Computed values

Formula  Space group  Case  Method  Remark  Result
Sc7Rh2Se2  -  (010) film, thickness t ≈ 14 Å (ordered-cell indices)  DFT-r2SCAN  -  density of states within about 0.2 eV of the Fermi level 0.876 states/eV per atom
Pd2Au3Sn2(100) slab  C2/m  film thickness 13.8 Å  vdW-DF3-opt2  -  density of states within about 0.2 eV of the Fermi level 0.269 states/eV per atom
SrAu2Ga2Sn  P-3m1  (11-20) surface, 6.8 Å film  r2SCAN+SOC  -  density of states within about 0.2 eV of the Fermi level 0.389 states/eV per atom
Hf3Si(100) slab  I4/mmm  film thickness 4.1 Å  DFT-r2SCAN  -  density of states within about 0.2 eV of the Fermi level 1.177 states/eV per atom
BaScSi  P4/nmm  -  TM  -  density of states within about 0.2 eV of the Fermi level 1.028 states/eV per atom
IrPt  P4/nmm  (100) surface, 5.5 Å film  r2SCAN+SOC  -  density of states within about 0.2 eV of the Fermi level 1.143 states/eV per atom
SrNi2In2(001) slab  C2/m  film thickness 9.6 Å  DFT-HSE06  doubtful  density of states within about 0.2 eV of the Fermi level 0.607 states/eV per atom
CaCo4Sn6  I-42m  (001) surface, 4.6 Å film  DFT-PBEsol  doubtful  density of states within about 0.2 eV of the Fermi level 1.476 states/eV per atom
Ir8Rh  -  (100) film, roughly 8 Å in thickness, a {110} face of the cubic parent, outermost iridium substituted with cobalt  DFT-r2SCAN  -  density of states within about 0.2 eV of the Fermi level 0.947 states/eV per atom; spin polarisation near the Fermi level -10.38 %; largest spin moment on one atom 2.164 μB
Fe2Co2PtNi  P-3m1  -  r2SCAN+rVV10  -  density of states within about 0.2 eV of the Fermi level 0.517 states/eV per atom; spin polarisation near the Fermi level -49.73 %; largest spin moment on one atom 3.137 μB
IrRhZnSn  -  (110) film, about 9 Å thick, with Co for the outermost Ir  DFT-HSE06  -  density of states within about 0.2 eV of the Fermi level 0.239 states/eV per atom; spin polarisation near the Fermi level -22.88 %; largest spin moment on one atom 1.844 μB
TaNbMo2  P4/mmm  (110) surface, 4.5 Å film  rMS-RPBEl  -  density of states within about 0.2 eV of the Fermi level 1.391 states/eV per atom
Ca2Mg3Zn(10-10) slab  P63/mmc  film thickness 15.9 Å  DFT (LDA)  -  density of states within about 0.2 eV of the Fermi level 0.661 states/eV per atom
TiPdZn2(110) slab  F-43m  film thickness 4.3 Å  optB88-vdW  doubtful  density of states within about 0.2 eV of the Fermi level 1.015 states/eV per atom
Pd2GeSi(100) slab  P21  film thickness 14.8 Å  r2SCAN+rVV10  -  density of states within about 0.2 eV of the Fermi level 0.326 states/eV per atom
ZrMoGe(100) slab  Pnma  film thickness 10.5 Å  DFT-HSE06  -  density of states within about 0.2 eV of the Fermi level 0.453 states/eV per atom
MgAg2Zn(110) slab  Fm-3m  film thickness 4.5 Å  BLYP  doubtful  density of states within about 0.2 eV of the Fermi level 0.495 states/eV per atom
YScIr(10-10) slab  P-62m  film thickness 18.3 Å  DFT-r2SCAN  -  density of states within about 0.2 eV of the Fermi level 1.055 states/eV per atom
titanium(I) fluoride  R-3m  sheet, layer count 4  DFT-r2SCAN  -  density of states within about 0.2 eV of the Fermi level 0.327 states/eV per atom
MgNi2Al(110) slab  Fm-3m  film thickness 4.1 Å  BLYP  -  density of states within about 0.2 eV of the Fermi level 0.611 states/eV per atom
MnNiSe2  P-3m1  -  r2SCAN+rVV10  -  density of states within about 0.2 eV of the Fermi level 0.493 states/eV per atom; mean Fermi velocity 1.889 10⁵ m/s; spin polarisation near the Fermi level -45.05 %; largest spin moment on one atom 4.607 μB
Ti2Cr2C3(001) slab  C2/m  film thickness 14.4 Å  DFT (LDA)  -  density of states within about 0.2 eV of the Fermi level 0.858 states/eV per atom; largest spin moment on one atom 0.000 μB
Ni2Zn2Ge  P-3m1  (10-10) surface, 13.6 Å film  DFT-r2SCAN  -  density of states within about 0.2 eV of the Fermi level 0.441 states/eV per atom
TaCo4Al5(101) slab  P4/mmm  film thickness 11.1 Å  DFT (LDA)  -  density of states within about 0.2 eV of the Fermi level 0.666 states/eV per atom
WTiC2  P31m  (10-10) surface, 5.9 Å film  DFT-r2SCAN  -  density of states within about 0.2 eV of the Fermi level 0.612 states/eV per atom
HfNb5C4(100) slab  C2/m  film thickness 19.9 Å  DFT-r2SCAN  -  density of states within about 0.2 eV of the Fermi level 0.479 states/eV per atom
Y3Pd3Ag2  P63/mcm  (10-11) surface, 6.6 Å film  DFT-HSE06  -  density of states within about 0.2 eV of the Fermi level 0.492 states/eV per atom
Ti3Au5  P4/mmm  (110) surface, 12.0 Å film  AM05  -  density of states within about 0.2 eV of the Fermi level 0.931 states/eV per atom; spin polarisation near the Fermi level 17.14 %; largest spin moment on one atom 1.082 μB
HfZr2(001) slab  Cmcm  film thickness 12.7 Å  DFT-PBEsol  -  density of states within about 0.2 eV of the Fermi level 1.238 states/eV per atom
Y6CSe5(010) slab  C2/m  film thickness 5.9 Å  r2SCAN+SOC  -  density of states within about 0.2 eV of the Fermi level 0.651 states/eV per atom
La2PtPd2  Immm  -  DFT-r2SCAN  -  density of states within about 0.2 eV of the Fermi level 0.536 states/eV per atom
Rh3Al4  R-3m  (0001) surface, 13.4 Å film  vdW-DF3-opt1  -  density of states within about 0.2 eV of the Fermi level 0.471 states/eV per atom